[r2SCAN] Mg6Ir2Au (P-3m1): dip position in the reflection spectrum = 560 nm, reflectance at the dip minimum = 52 %
[r2SCAN] LaTa3O9 (Pnma): calculated slope of the minimum direct gap vs. ln(V/V0) = -2.07 eV, K = 187 GPa
[r2SCAN] BaHo4Si5O17 (P2_1/m): bulk modulus K = 123 GPa
[r2SCAN] SrYNi2In4 (Amm2): imaginary part of the interband dielectric function at 3 eV = 15, imaginary part of the interband dielectric function at 5 eV = 6.8
[r2SCAN] KMo3Se3 (P6_3/m): 11 component of the elastic stiffness tensor in Voigt notation = 37.1 GPa, 12 component of the elastic stiffness tensor in Voigt notation = 17.6 GPa, 13 component of the elastic stiffness tensor in Voigt notation = 12.2 GPa, 33 component of the elastic stiffness tensor in Voigt notation = 241 GPa, 44 component of the elastic stiffness tensor in Voigt notation = 16.0 GPa
[r2SCAN] Zr3N (Cmme): shortest Zr–N distance = 2.24 Å, shortest Zr–Zr bond length = 3.12 Å
[r2SCAN+U+rVV10] CuFeBr2Cl2 (P1): conduction-band density-of-states effective mass = 19 mₑ, electron effective density of states (Nc) at 300 K = 2.1e+21 cm^-3, energy separation to the next conduction band of the same spin = 0.10 eV, effective mass of a hole (m*h) = 8.5 mₑ, hole density-of-states effective mass = 8.2 mₑ, NV (300 K) = 5.9e+20 cm^-3
[r2SCAN+U] Cs2RbPuCl6 (P21/c): average volume per atom = 37.9 A^3/atom